Computed values

Cs11La13N2S5Se18 (Pm) by r²SCAN => net moment 0.00 μB/atom
Ra5Sb4Te3 (P-3m1) by r²SCAN+rVV10 => density 6.50 g/cm³, energy above competing phases 35 meV/atom, cohesive energy 3.62 eV/atom, states at Fermi level 0.13 per eV per atom
I8Mg2Sb4Si (P3m1) by r²SCAN+rVV10 => shear modulus 9 GPa, Young's modulus 23 GPa
ThCu2P2 (P-3m1) by r²SCAN => energy of formation -0.88 eV/atom
HoN4Pr2Ta (C2/c) by PBEsol => energy of formation -1.49 eV/atom
La4N2Ni (Cmcm), (010) slab by r²SCAN => surface energy 0.73 J/m2
SeSiZr2 (Cmcm) by r²SCAN => volume 19.0 Å³/atom
Ni5Pt3 (R-3m) by r²SCAN => energy of formation -0.07 eV/atom
B2CSc (Pbam) by r²SCAN => volume 9.3 Å³/atom
W9Tc11Zn3Si37 (P4mm) by r²SCAN => shear modulus 176 GPa, Young's modulus 419 GPa
Cu2BeSiTeSe3 (Pc) by derived from a search for surface states (r²SCAN) => share of the crystal's semilocal gap that the face keeps 98 %
O8Pb2TiZr (P2/c) by a fit to the RPA's screening (on r²SCAN's bands) => inverse range of the screening 1.38 Å⁻¹